First-principles data

AlOF in amorphous form, reaction Al* + 3 F* + 3 Si(CH3)3(OCH3)(g) → Al vacancy + Al(OCH3)3(g) + 3 SiF(CH3)3(g) at a top Al atom (originally bonded to 4 F and 2 O), for a reconstructed variant of the surface, lateral cell area 1.39 nm²
functional: ωB97M-V//r²SCAN+rVV10
remark: r2SCAN+rVV10 missed its lab check on which materials etch; one site of one small amorphous model
overall reaction energy per atom removed: 5.35 eV

isolated neutral P–Sr diatomic system, lowest potential curve found, separated-atom asymptote set to zero
functional: scalar-relativistic Hartree-Fock
remark: not checked against measurements
interaction energy (1.1 Å apart): 83.96 eV
interaction energy (1.2 Å apart): 56.22 eV
interaction energy (1.3 Å apart): 37.96 eV
interaction energy (1.4 Å apart): 26.04 eV
interaction energy (1.5 Å apart): 18.23 eV
interaction energy (1.6 Å apart): 13.05 eV

amorphous TiO2 network, reaction Ti-O + HF → Ti-F + H-O of one molecule with one Ti-O bond, one bond chosen for product stability, 1.79 Å long, coordination 5 O at the attacked Ti and 2 Ti at the leaving O, angle at that O 138°
functional: PBE0-D3(BJ) on r²SCAN+rVV10 geometries
remark: barely checked against measurements; a learned potential made the glass; other bonds change too; probably about 0.2 eV too low, to judge by coupled cluster on molecules; the search is unsure in glasses with a metal; the attacked bond doesn't fully break
transition-state energy (relative to the free gas and the empty glass): 0.43 eV
activation barrier (from the molecule's lowest state beside the bond): 0.64 eV

ZrO2 (polar orthorhombic, No. 29) doped with La and W on 6.25% and 3.12% of the cation sites respectively, zero stress, one Zr29La2WO64 special quasirandom structure (SQS)
functional: DFT-HSE06
remark: not checked against measurements
Hill bulk modulus: 174 GPa
Hill shear modulus: 90 GPa

alpha-quartz silica, carbon-hydrogen pair (C_O–H_i), charge 0, spin 1/2, about C1 symmetry, nucleus: O with 2 Si at 1.60 to 1.62 Å, 2.75 Å from the atom with the most spin
functional: DFT-HSE06
net p spin on the atom (in its PAW sphere): 0.014 electrons

isolated neutral N–Rh diatomic system, lowest potential curve found, separated-atom asymptote set to zero
functional: scalar-relativistic r²SCAN
remark: not checked against measurements
interaction energy (0.45 Å apart): 865.0 eV
interaction energy (0.5 Å apart): 642.8 eV
interaction energy (0.6 Å apart): 355.6 eV
interaction energy (0.7 Å apart): 192.1 eV
interaction energy (0.8 Å apart): 103.6 eV
interaction energy (0.9 Å apart): 55.68 eV

Ru(CH2CHCHCH2) on O-precovered Ru(0001) (11.8 O/nm²), in-plane cell area 1.02 nm²
functional: RPBE//rev-vdW-DF2
remark: the same calculation in rev-vdW-DF2 missed its lab check on clean surfaces
formation energy (against Ru(s), CH4(g) and H2(g)): 5.94 eV
change in adsorption energy from the clean surface (positive if weaker): 0.77 eV

hexagonal ZnO (P63mc) in which F substitutes for 2.08% of the O (dopant concentration 8.8×10²⁰ cm⁻³), periodic charge-neutral doping, pristine r2SCAN lattice constants, SOC not included
functional: LAK on r²SCAN geometries
remark: not checked against measurements
number of free electrons per dopant: 1

Si (space group Fd-3m), ordered alloy with C on 1 of 32 Si sites, neutral Si31C cell of symmetry I-43m, in tension along [111], other stresses relaxed
functional: DFT-r2SCAN
true tensile stress (at 12.8% tensile strain): 19.3 GPa

surface step C2H2* + O* → CHC* + OH* on the (111) face of copper
functional: harmonic transition-state theory on RPBE//rev-vdW-DF2
log10 of the forward rate constant in s⁻¹ (200 °C, per site at unit coverages): 2.8
log10 of the forward rate constant in s⁻¹ (300 °C, per site at unit coverages): 4.7
log10 of the forward rate constant in s⁻¹ (400 °C, per site at unit coverages): 6.1
log10 of the backward rate constant in s⁻¹ (300 °C, per site at unit coverages): 4.7

hydroxylated (0001) surface of α-Al2O3 with a bridging OH density of 15.3 nm⁻², reaction O-H* + AlMe2Cl → O-AlMeCl* + CH4 (first ligand exchange), A = 1.37 nm² per surface cell
functional: rev-vdW-DF2//r²SCAN+rVV10
remark: not checked against measurements
adsorption energy before reaction (negative if bound): -1.79 eV
reaction energy (from the separated reactants to the separated products): -2.42 eV
reaction energy (from the separated reactants to the separated products, at the best site found): -2.84 eV
reaction energy (from the separated reactants to the adsorbed products, before desorption): -2.61 eV
desorption energy of the gaseous product: 0.19 eV

gallium antimonide (space group F-43m), substitutional Sn on the Sb site at the (111) intrinsic stacking fault, q = -1
functional: DFT-r2SCAN
remark: not checked against measurements
segregation energy (on the site nearest the fault plane, negative if bound, from the side of the polar fault on which the guest's energy is lower): 0.033 eV
segregation energy (on the lowest site near the fault, negative if bound, from the side of the polar fault on which the guest's energy is lower): 0.011 eV

single Sb atom on unsupported 1H-phase WS2 monolayer with a W vacancy and three of the S atoms bonded to it also missing, cut from the upper face
functional: RPBE on r²SCAN+rVV10 geometries
remark: not checked against measurements; leaving the opening costs more
barrier to pass through the sheet from where it lands (from above): 1.28 eV
barrier to pass through the sheet from where it lands (from below): 1.20 eV

N_O in low-density a-InGaZnO4 (5.24 g/cm³), 3-fold O site, pre-defect distances 1.86/1.88 Å to Ga and 2.04 Å to Zn
functional: DD-PBE0
remark: a learned potential made the glass; not checked against measurements, and a related check on crystals missed; a single hole may be bound too weakly; one site in one model
transition level below conduction band (+1/0): 1.92 eV
transition level below conduction band (0/-1): 1.16 eV
transition level above valence band (+1/0): 1.98 eV
transition level above valence band (0/-1): 2.75 eV

alpha-germanium, chromium on a lattice site (Cr_Ge), defect charge -1, spin moment 3 μB, concentration 1·10²⁰ cm⁻³, neglecting scattering by free electrons and holes
functional: PBEsol (partly with r²SCAN force constants) + T-matrix and Boltzmann transport
remark: the same calculation in r2SCAN missed its lab check on dopants that give free carriers; leaves out scattering by the defect's spin or reorientation; from a small supercell, whose images affect the defect strongly; the host's gap nearly or wholly closes in this functional
lattice thermal conductivity at 200 K: 25.9 W/(m K)
lattice thermal conductivity at 400 K: 16.0 W/(m K)
lattice thermal conductivity at 600 K: 11.7 W/(m K)

wurtzite GaN (space group P63mc), Hf on Ga's site, in its lowest form at each charge
functional: DFT-r2SCAN
remark: not checked against measurements
relaxation volume (charge +1, Fermi level at the valence band top): 7.4 Å³
relaxation volume (charge +1, Fermi level at the conduction band bottom): 13.1 Å³
slope of the formation energy with tensile biaxial strain in the (001) plane (charge +1, Fermi level at the valence band top): -199 meV/%
slope of the formation energy with tensile strain under uniaxial stress along [100] (charge +1, Fermi level at the valence band top): -67 meV/%

reaction Ti(CH3)CpCl2* → TiCpCl2* + CH3* on Al-terminated Al3Ti(110)
functional: RPBE//rev-vdW-DF2
remark: the barrier may be far too high, as the path may not begin at the reactant's lowest pose; only an estimate, as no saddle converged
activation barrier from the adsorbed reactant: 0.37 eV

an As dangling bond (backed by two Ga and one As) near the interface of Al2O3 on As-terminated GaAs(001), 1.6 Å into the GaAs from interface 2, the lower As-terminated (001) face of GaAs against Al2O3, total charge 0, reaction: As• + H2 → As-H + H
functional: DFT-HSE06
remark: one path at one site in one model; the bonds that change differ from those named; the released atom ends up bonded, not free; not checked against measurements
energy of the transition state relative to the neutral passivated site alone and a free H atom: -1.82 eV
energy of the final state relative to the neutral passivated site alone and a free H atom: -2.12 eV

V_O + N near the interface of a-HfO2 on a-InGaZn4O7, d_int = 0.9 Å (in a-InGaZn4O7, from interface #2)
functional: DFT-r2SCAN
remark: one site in one model; includes a wider rearrangement of the stack; not checked against measurements
passivation reaction energy (negative if exothermic) exchanging atoms with N2 molecules (Fermi level at mid-gap of amorphous InGaZn4O7): -1.31 eV
passivation reaction energy (negative if exothermic) from NH3, releasing 3/2 H2 (Fermi level at mid-gap of amorphous InGaZn4O7): -0.33 eV

gas-phase ion-pair process e⁻ + SiCl3(NCO) → SiCl3⁺ + NCO⁻ + e⁻
functional: PBE0-D3(BJ)//ωB97X-D3(BJ)
remark: not checked against measurements
thermochemical threshold energy at 0 K: 9.48 eV

SiH4 on an a-HfO2 slab with a surface density of 6.7 F per nm², molecularly adsorbed at 0.84 per nm²
functional: r²SCAN+rVV10
remark: one small patch, and a learned potential made the glass; the surface is metastable, as it has a lower form
deformation energy of the surface: 0.02 eV
deformation energy of the adsorbate: 0.01 eV
interaction energy of the deformed adsorbate and surface: -0.51 eV
nonlocal dispersion term of the adsorption energy: -0.23 eV
zero-point energy change on adsorption: 0.05 eV
highest harmonic wavenumber of the adsorbate: 2266 cm-1

one Ru adatom on unsupported graphene with a tri-vacancy
functional: RPBE on r²SCAN+rVV10 geometries
remark: not checked against measurements; leaving the opening costs more
barrier to pass through the sheet from where it lands: 0.56 eV

titanium diboride (space group P6/mmm), tungsten diffusing by the vacancy mechanism, substitutional on the Ti site, paired with V_Ti
functional: DFT-r2SCAN
Bader charge of W (in the lowest state): 1.16 e
magnetic moment of W (in the lowest state): 0.0 μB
relaxation volume (in the lowest state): -2.5 Å³
shortest W-B distance (in the lowest state): 2.36 Å
shortest W-Ti distance (in the lowest state): 3.01 Å

otherwise H-terminated Si(110), reaction F* + H* → HF(g) (recombinative desorption) at two bonded surface atoms (Ge-F and Ge-H), A = 1.25 nm² per surface cell
functional: transition-state theory on HSE06-D3(BJ)//r²SCAN+rVV10
remark: r2SCAN+rVV10 missed its lab check on barriers
log10 of the rate constant of crossing the barrier in s⁻¹ (400 °C): -2.7
log10 of the rate constant of crossing the barrier in s⁻¹ (600 °C): 0.9
log10 of the rate constant of crossing the barrier in s⁻¹ (800 °C): 3.3
log10 of the rate constant of crossing the barrier in s⁻¹ (1000 °C): 4.8